Simulation summary

Q: What does r2SCAN on HSE06 geometries give for Al on Hf's site next to Nb on Hf's site in monoclinic HfO2 in P21/c (charge -1, spin 1/2, about C1 symmetry, nucleus: O with 1 Nb at 2.02 Å and 2 Hf at 2.08 to 2.12 Å, 2.02 Å from the atom with the most spin)?
A: The eQV_zz/h at the ¹⁷O nucleus is -1.28 MHz and the site spin magnetisation (Voronoi-cell integration) is 0.028 electrons.